Calculated properties

| Compound | Symmetry | Case | Theory | Remark | Result | experiment |
|---|---|---|---|---|---|---|
| trigonal O5Sr3Ta | P3 | - | r²SCAN | - | calculated Eg 0.0 eV | - |
| CeIr2 | Fd-3m | - | r²SCAN | - | cell volume per atom 18 Å^3/atom | - |
| A-type yttria | P-3m1 | - | r²SCAN | - | formation enthalpy -3.8 eV/atom | Y2O3 (Ia-3): formation enthalpy = -1900 kJ/mol (298 K) |
| orthorhombic AlIrMn3 | P212121 | (100) slab | r²SCAN | - | work function Φ 4.1 eV | - |
| orthorhombic O4TiV2 | Imma | (120) slab | r2SCAN+U | - | E_vac − E_VBM 3.0 eV | - |
| triclinic CrIn2O3 | P1 | - | r2SCAN+U | - | calculated density 6.61 g cm⁻³; E_hull (compound itself excluded from the hull) 74 meV/atom; electronic DOS g(EF) 0.06 per eV per atom | - |
| hexagonal BBeNb | P-6m2 | - | HSE06 | - | calculated Eg 0.0 eV | - |
| hexagonal CoYZn4 | P-6m2 | - | r²SCAN | - | maximum on-site magnetic moment 1.53 Bohr magnetons; magnetization 0.00 T; spin polarization ratio at the Fermi energy (absolute value) 0.00 %; magnetic energy difference ΔE = E_other − EFM (lowest-energy other order) -24 meV per magnetic atom | - |
| monoclinic Al6Ge | P21/m | - | r²SCAN | - | calculated density 3.24 g cm⁻³; E_hull (compound itself excluded from the hull) 34 meV/atom; cohesive energy of the solid 3.60 eV/atom; electronic DOS g(EF) 0.34 per eV per atom | - |
| Nb2V4O9 | P-3c1 | (10-14) surface | r²SCAN | - | surface energy γ 1.5 J/m² | - |
| monoclinic HgKSn | C2/m | - | r2SCAN+rVV10 | - | calculated Eg 0.0 eV | - |
| rhombohedral Se5SiV2 | R-3m | - | r2SCAN+rVV10 | - | formation enthalpy -0.7 eV/atom | - |
| GeReS3 | P21/c | - | r²SCAN | - | magnetic moment 0.0 μB per atom | - |
| tetragonal Ba9O27Ta8Ti | P4/mmm | - | r²SCAN | - | cell volume per atom 14 Å^3/atom | - |
| monoclinic InO5SiTb | C2/c | - | r²SCAN | 4f moments left out | magnetic moment 0.0 μB per atom | - |
| monoclinic FGe2S4 | P21/c | - | r2SCAN+rVV10 | - | calculated density 2.99 g cm⁻³; E_hull (compound itself excluded from the hull) 19 meV/atom; cohesive energy of the solid 3.79 eV/atom | - |
| Ag11Mg11Fe3AlO3F39 | P3 | - | r²SCAN | the magnetic order is undecided | maximum on-site magnetic moment 3.90 Bohr magnetons; magnetization 0.07 T; magnetic energy difference ΔE = E_other − EFM (lowest-energy other order) -192 meV per magnetic atom | - |
| Ca38Mn7Bi15N15 | P4/mmm | (001) surface | r2SCAN+rVV10 | - | E_vac − E_VBM 2.3 eV | - |
| rhombohedral MoN5NbTi2Zr | R3m | - | r²SCAN | the magnetic order is undecided | maximum on-site magnetic moment 0.25 Bohr magnetons; magnetization 0.05 T; spin polarization ratio at the Fermi energy (absolute value) 49 %; magnetic energy difference ΔE = E_other − EFM (lowest-energy other order) 0.0 meV per magnetic atom | - |
| monoclinic CuInN4SiSn2 | Pm | - | r2SCAN+rVV10 | - | cell volume per atom 18 Å^3/atom | - |
| orthorhombic strontium dicarbide | Cmce | - | r2SCAN+rVV10 | - | calculated density 3.29 g cm⁻³; cohesive energy of the solid 5.93 eV/atom | SrC2 (tetragonal, I4/mmm): density = 3.2 g/cm³ |
| cubic CuS4Sc2 | Fd-3m | - | r²SCAN | - | average discharge voltage to a 0.05 V cutoff vs. Li metal 0.89 V; Li storage capacity down to 0.05 V 761 mAh/g; volumetric change when discharged against lithium to a 0.05 V cut-off 73 % | - |
| triclinic Na2O7Se2 | P-1 | (110) slab | r²SCAN | - | surface energy γ 0.2 J/m² | - |
| AlSbSiO6 | P212121 | - | r2SCAN+rVV10 | - | cell volume per atom 10 Å^3/atom | - |
| tetragonal FeSiTb | I41md | - | r²SCAN | - | cell volume per atom 19 Å^3/atom | - |
| orthorhombic GePtY | Pnma | species: N2, one step: N2 | LDA | - | exothermicity of the N2 uptake reaction 3.10 eV per molecule; N2 mass uptake (step 1) 2.0 % | - |
| Ti2Fe3Al | P63/mmc | (10-12) surface | r²SCAN | - | work function Φ 3.8 eV | - |
| CaScCF | P2/m | - | r²SCAN | - | calculated density 2.72 g cm⁻³; E_hull (compound itself excluded from the hull) 127 meV/atom; cohesive energy of the solid 5.43 eV/atom; electronic DOS g(EF) 0.14 per eV per atom | - |
| rhombohedral CoF7Sn | R-3 | - | r2SCAN+U+rVV10 | - | maximum on-site magnetic moment 2.97 Bohr magnetons; magnetization 0.00 T; magnetic energy difference ΔE = E_other − EFM (lowest-energy other order) -2.6 meV per magnetic atom | - |
| rhombohedral Sc3CHS2 | R3m | - | r2SCAN+rVV10 | - | magnetic moment 0.0 μB per atom | - |
| U2Ir3Zn | P63/mmc | - | r²SCAN | - | maximum on-site magnetic moment 1.79 Bohr magnetons; magnetization 0.46 T; spin polarization ratio at the Fermi energy (absolute value) 48 %; magnetic energy difference ΔE = E_other − EFM (lowest-energy other order) 24 meV per magnetic atom | - |
| tetragonal CoRu2Ta | P4/mmm | - | r²SCAN | - | magnetic moment 0.8 μB per atom | - |